| Compound | Space group | Method | Result |
|---|---|---|---|
| FeNiAg₂F₇ | #74 | r2SCAN+U | cell volume per atom 13.2 A^3/atom |
| In₂ZrY | #47 | DFT (r2SCAN) | cell volume per atom 24.0 A^3/atom |
| VP2 | I4/mcm | DFT (r2SCAN) | cell volume per atom 13.8 A^3/atom |
| Al₉Co₃Y₂ | #63 | DFT (r2SCAN) | imaginary part of the interband dielectric function at 0.5 eV 37; imaginary part of the interband dielectric function at 0.75 eV 17; imaginary part of the interband dielectric function at 1 eV 10; imaginary part of the interband dielectric function at 1.25 eV 15; imaginary part of the interband dielectric function at 1.5 eV 19; imaginary part of the interband dielectric function at 2 eV 24 |
| C10H15Br2N3Zn | P-1 | hybrid DFT (HSE06) | calculated direct band gap 3.62 eV; calculated band gap including spin-orbit coupling 3.56 eV |
| SnTi₃Ca₄Si₄O₂₀ | #2 | DFT (r2SCAN) | bulk modulus B 126 GPa |
| IrDyGe | #62 | DFT (r2SCAN) | bare intraband plasma frequency ħω_p 2.79 eV; lowest principal unscreened plasma frequency 2.31 eV; lowest plasmon frequency 17.45 eV; solar absorptance of an opaque sample 53 %; T_vis of a 10 nm film 31 %; energy width ΔE of the hyperbolic window 0.00 eV |
| CsCrV2O7 | P2/c | r2SCAN+U | modulus of rigidity (G) 41.7 GPa; Young's modulus (Y) 104 GPa; Poisson's ratio σ 0.25; calculated density 4.52 g/cc; bulk modulus B 57.3 GPa; universal anisotropic index 2.2 |
| Ti₂RbBr₆ | #12 | r2SCAN+U+rVV10 | Weiss temperature 436 K |
| Pt₉La₂Ba | #166 | DFT (r2SCAN) | modulus of rigidity (G) 53.5 GPa; Young's modulus (Y) 144 GPa; Poisson's ratio σ 0.35; calculated density 15.3 g/cc; bulk modulus B 159 GPa; universal anisotropic index 0.38 |
| CdSr₃Li | #63 | DFT (r2SCAN) | bare intraband plasma frequency ħω_p 3.16 eV; lowest principal unscreened plasma frequency 2.81 eV; lowest plasmon frequency 6.14 eV; −ε1/ε2 at 633 nm 1.4; solar absorptance of an opaque sample 35 %; T_vis of a 10 nm film 63 % |
| BaMn2Se3 | Cmcm | r2SCAN+rVV10 | C11 88.6 GPa; C12 34.7 GPa; C13 31.7 GPa; C22 76.8 GPa; C23 26.1 GPa; C33 81.9 GPa |
| HI | #15 | r2SCAN+rVV10 | avg. Bader charge (H) -0.02 e; avg. Bader charge (I) 0.02 e |
| TiTaMoRu | P4mm | DFT (r2SCAN) | ρ × λ (worst axis) 11.1 ×10⁻¹⁶ Ω m² |
| SnNbScC | #186 | DFT (r2SCAN) | cell volume per atom 16.6 A^3/atom |
| MnRh4AuGa2 | P4/mmm | DFT (r2SCAN) | bulk elastic modulus 200 GPa |